According to r2SCAN molecular dynamics, a recoiling Si atom in silicon (space group Fd-3m) (PKA coordinated by 4 Si, 144-atom supercell, 0 K, recoil direction [-1 -0.48 0.9], 16° from the direction to a bonded neighbor, impact parameter 0.7 Å with the Si atom 2.3 Å ahead) has a maximum excursion d_max of the primary knock-on atom (PKA) following a recoil of 6.91 eV of 0.82 Å, a maximum excursion d_max of the primary knock-on atom (PKA) following a recoil of 8.29 eV of 0.89 Å, a maximum excursion d_max of the primary knock-on atom (PKA) following a recoil of 9.95 eV of 1.01 Å, a maximum excursion d_max of the primary knock-on atom (PKA) following a recoil of 11.9 eV of 1.26 Å, a maximum excursion d_max of the primary knock-on atom (PKA) following a recoil of 13.1 eV of 1.49 Å and a maximum excursion d_max of the primary knock-on atom (PKA) following a recoil of 14.3 eV of 1.76 Å.